Calculated properties

Sb<sub>2</sub>TeSe<sub>2</sub>(0001) (R3m)/CuAlTe<sub>2</sub>(110) (I-42d) interface by r2SCAN+rVV10 => work of separation 0.16 J/m², shortest distance across 3.08 Å, interface dipole -0.47 eV
Cu(111) on BeO(10−10) (wurtzite structure) by r2SCAN+rVV10 with HSE06 band edges => electron barrier 5.17 eV
Fd-3m LaNi2(100) on P63mc AlN(11-20) by r2SCAN+rVV10 => shortest distance across 1.90 Å, interface dipole -0.63 eV
Nb<sub>0.6</sub>Hf<sub>0.4</sub>O<sub>2.3</sub>–GaN interface by r2SCAN with hybrid band edges (remark: a learned potential made the glass; this method failed a lab check: barrier for electrons) => electron barrier 0.88 eV
P-4m2 AlGaAs2(100) [zincblende (110)] on Fm-3m GeTe(100) by r2SCAN+rVV10 with HSE06 band edges => valence offset (film less substrate) -0.88 eV, conduction offset (film less substrate) 0.59 eV
film of In on SiO<sub>2</sub> by DFT-r2SCAN (remark: a learned potential made the glass) => effective work function 3.839 eV, work function of the parted electrode 3.899 eV, unrelaxed work of separation 0.039 J/m²
In0.375Ga0.625As0.8125P0.1875/InP on InP(001) by HSE06+SOC => electron barrier from the first layer into the second 0.209 eV, hole barrier from the first layer into the second 0.444 eV, calculated first layer's gap 0.731 eV, calculated second layer's gap 1.384 eV
film of Ru<sub>3</sub>Sr on HfO<sub>2</sub> by r2SCAN with HSE06 band edges (remark: a learned potential made the glass; doubtful) => hole barrier 4.626 eV
Zr5Ge3 on ZnTe(001) by r2SCAN with HSE06 band edges (remark: this method failed its lab check) => electron barrier 1.48 eV, hole barrier 0.48 eV
Al3Sc(111) on LiYF4(112) (scheelite structure) by r2SCAN+rVV10 => spacing 1.96 Å
Pm-3m NiAl(110) on Pnnm RuSb2(010) by r2SCAN+rVV10 => shortest distance across 2.50 Å, interface dipole 0.15 eV
ZrW<sub>2</sub>/Ge(110) Schottky contact by r2SCAN with HSE06 band edges (remark: this method failed its lab check) => electron barrier 0.39 eV, hole barrier 0.26 eV
Cu<sub>2</sub>SiS<sub>3</sub>(010) (Cc)/RbHoO<sub>2</sub>(10-14) (R-3m) interface by r2SCAN+rVV10 => work of separation 1.01 J/m², shortest distance across 1.62 Å, interface dipole 2.65 eV
Sr<sub>2</sub>ZnN<sub>2</sub>(110) (I4/mmm) deposited on InSe(0001) (P6<sub>3</sub>/mmc) by r2SCAN+rVV10 with HSE06 band edges => valence offset (film less substrate) 1.00 eV, conduction offset (film less substrate) 1.50 eV
V<sub>3</sub>Sb(110) (Pm-3n)/CdSe(110) (F-43m) interface by r2SCAN+rVV10 (remark: this method failed a lab check: work of separation) => work of separation 2.75 J/m²
Hf3Mg on amorphous ZrO2 by r2SCAN with HSE06 band edges (remark: a learned potential made the glass; doubtful) => hole barrier 4.282 eV
MoSi<sub>2</sub>(001) (I4/mmm)/InP(110) (F-43m) interface by r2SCAN+rVV10 (remark: this method failed a lab check: work of separation) => work of separation 1.41 J/m²
InP(110) (F-43m) deposited on InGaP<sub>2</sub>(100) (P-4m2) [zincblende (110)], fit 3 by r2SCAN+rVV10 with HSE06 band edges (remark: this method missed its lab check) => valence offset (film less substrate) -0.04 eV, conduction offset (film less substrate) -0.44 eV
NbCr<sub>2</sub>/F-terminated diamond(111) Schottky contact by r2SCAN with HSE06 band edges (remark: this method failed its lab check) => electron barrier 0.44 eV, hole barrier 4.85 eV
I41/amd HfSiO4(100) on Fm-3m GeTe(110) by r2SCAN+rVV10 => work of separation 0.66 J/m², shortest distance across 2.08 Å, interface dipole -0.02 eV
Cu<sub>2</sub>WS<sub>4</sub>/InSe bilayer by r2SCAN+rVV10 with HSE06 band edges => electron barrier from the lower sheet into the upper 0.220 eV
AlN(10-10) (P6<sub>3</sub>mc) deposited on PbSe(100) (Fm-3m) by r2SCAN+rVV10 with HSE06 band edges => valence offset (film less substrate) -2.18 eV
Pt<sub>2</sub>Si(112) (I4/mmm)/RbAgO(100) (I4/mmm) interface by r2SCAN+rVV10 => shortest distance across 1.61 Å, interface dipole 2.52 eV
MnS(100) (Fm-3m) deposited on AlP(110) (F-43m) by r2SCAN+rVV10 with HSE06 band edges => valence offset (film less substrate) -0.07 eV, conduction offset (film less substrate) 0.49 eV